Calculated properties

* orthorhombic NbKO3, point defect Vac_O^{0} (6-fold site), calculated in a cell of 30 atoms: HSEsol (remark: doubtful) net μ_spin per cell 0.500 μB, maximum spin magnetic moment on a single atom 0.193 μB
* ZnBeS2 (space group #156), point defect As_S (next to 3 Be and 1 Zn), 1-in-18 doping, with -3% equibiaxial strain parallel to (0001): WC (remark: doubtful: it includes the strain energy of another functional's geometry) energy of substitution 3.13 eV
* IrRu (space group #123), (110) surface, t_film = 5.7 Å: PBE density of states N(E) averaged over approximately EF ± 0.2 eV 1.374 states/eV per atom
* AlGa5P6 (space group #156), point defect Vac_Ga^{0} (site 1 of 5), calculated in a cell of 48 atoms: rSCAN (remark: doubtful: the moment doesn't fit the electron count, so bands are partly filled on this k-mesh) net μ_spin per cell 1.179 μB, maximum spin magnetic moment on a single atom 0.235 μB